Calculated properties

BeZnSi2As4 (I-4), Hg substituting for Zn, 1 in 4; PET-MAD-S 1.6 (machine-learned potential); ΔE_sub: 1.18 eV
tetragonal HfTa₃C₄ (I4/mmm), vanadium substitutional on Ta (site 1 of 2), 1-in-12 replacement; DFT (r2SCAN); ΔE_sub: 0.70 eV
monoclinic ordered Ge₀.₁₂₅Si₀.₈₇₅ (C2/m), Sb substitutional on Ge, 1-in-6 replacement; DFT (PBEsol) (remark: doubtful: the cell isn't fully relaxed); ΔE_sub: 0.96 eV
trigonal Mg₂CdZnO₄ (P3m1), F substitutional on O (next to 1 Cd and 3 Zn), 1-in-16 replacement; SevenNet-l3i5 (machine-learned potential); ΔE_sub: -0.56 eV
hexagonal Sc₃Rh₂In₄ (P6̄), Ga substitutional on In (12-fold site), 1-in-12 replacement; hybrid DFT (HSE06); ΔE_sub: -0.29 eV
monoclinic TiAu₄ (C2/m), Sn substitutional on Au, 1-in-24 replacement; DFT (PBEsol); ΔE_sub: 1.13 eV
orthorhombic Ba₂AuSn₃ (Fmmm), Sb substitutional on Sn (site 1 of 2), 1-in-12 replacement; r²SCAN+SOC (remark: doubtful: it includes the strain energy of another functional's geometry); ΔE_sub: -0.24 eV
tetragonal TiIrRhIn (I4̄m2), Sc substitutional on Ti, 1-in-8 replacement; r²SCAN+rVV10; ΔE_sub: -0.35 eV
monoclinic Ru₅Rh₂Al₇ (P2/m), Cu substitutional on Rh, 1-in-4 replacement; DFT (r2SCAN); ΔE_sub: 1.16 eV
Ca2IrInN (P4/mmm), Pt substituting for Ir, 1 in 6; r²SCAN+rVV10; ΔE_sub: 0.10 eV
tetragonal YC₂ (I4/mmm), Lu substitutional on Y, 1-in-8 replacement; hybrid DFT (HSE06); ΔE_sub: 0.25 eV
tetragonal MoCu (P4/mmm), vanadium substitutional on Mo, 1-in-16 replacement; DFT (LDA) (remark: doubtful: it includes the strain energy of another functional's geometry); ΔE_sub: -0.33 eV
tetragonal TiTaSn₄ (I4/mcm), Bi substitutional on Ta, 1-in-4 replacement; DFT (PBEsol); ΔE_sub: 1.14 eV
trigonal Mg₃ZrCu₈ (P3m1), Fe substitutional on Cu (site 1 of 4), 1-in-24 replacement; SevenNet-l3i5 (machine-learned potential); ΔE_sub: 0.76 eV
Pt2Ni3CuAl6 (Cm), Ag substituting for Pt (next to 8 Al, 1 Cu, 4 Ni and 1 Pt), 1 in 6; DFT (PBEsol); ΔE_sub: 2.09 eV
B11 TiAg (P4/nmm), Pb substituting for Ti, 1 in 16; DFT (r2SCAN); ΔE_sub: 0.79 eV
tetragonal ordered Cd₀.₂Zn₀.₈O (I4̄m2), Cu substitutional on Cd, 1-in-5 replacement; DFT (r2SCAN) (remark: doubtful: the run may have ended in a false, metastable or unconverged electronic or spin state); ΔE_sub: 1.61 eV
monoclinic BiIn₃Se₆ (P2₁/m), Pb substitutional on Bi, 1-in-4 replacement; r²SCAN+rVV10; ΔE_sub: 0.45 eV
trigonal IrCu₂ (P3̄m1), Co substitutional on Cu, 1-in-18 replacement; SevenNet-0 (machine-learned potential); ΔE_sub: 0.40 eV
Cu2ZnSnSe4 (I-42m), Pt substituting for Sn, 1 in 4; DFT (PBEsol); ΔE_sub: 1.49 eV
trigonal Zr₃Ta₃Al₂C₄ (P3m1), Ge substitutional on Al (next to 6 Al, 3 Ta and 3 Zr), 1-in-6 replacement; DFT (PBEsol); ΔE_sub: -0.50 eV
tetragonal ordered TaW₀.₈Mo₀.₂ (P4/mmm), Hf substitutional on Ta (site 3 of 3), 1-in-20 replacement; MACE-MPA-0 (machine-learned potential); ΔE_sub: 0.56 eV
Au2Pd3Sn2 (C2/m), Ga substituting for Au, 1 in 8; PET-OMat-S (machine-learned potential); ΔE_sub: -0.29 eV
rhombohedral LaAlO₃ (R3̄c), In substitutional on Al, 1-in-8 replacement; DFT (PBEsol); ΔE_sub: 5.23 eV
orthorhombic ordered Cd₀.₅Zn₀.₅O (Cmmm), Al substitutional on Cd, 1-in-8 replacement; r²SCAN+SOC; ΔE_sub: -4.37 eV
rhombohedral KLa₂TaO₆ (R3), Cs substitutional on K, 1-in-4 replacement; PET-OMat-S (machine-learned potential); ΔE_sub: 0.72 eV
InSnBr3 (R3c), Cd substituting for In, 1 in 6; DFT (PBEsol); ΔE_sub: 1.12 eV
hexagonal ordered NbSe₁.₅Te₀.₅ (P6̄m2), As substitutional on Te, 1-in-6 replacement; PET-OMat-S (machine-learned potential) (remark: doubtful: it includes the strain energy of another functional's geometry); ΔE_sub: 0.66 eV
orthorhombic Y₃O₄Cl (Cmcm), S substitutional on O (site 1 of 3), 1-in-16 replacement; MS-PBEl (remark: doubtful: it includes the strain energy of another functional's geometry); ΔE_sub: 2.95 eV
FeSi-type RuSi (P213), V substituting for Ru, 1 in 16; r²SCAN+rVV10; ΔE_sub: 0.34 eV
Ba5Ag (P4/mmm), Mg substituting for Ag, 1 in 4; DFT (r2SCAN); ΔE_sub: 0.52 eV
rhombohedral NaBiHf₂O₆ (R3), N substitutional on O (2-fold site), 1-in-18 replacement; DFT (PBEsol); ΔE_sub: 5.10 eV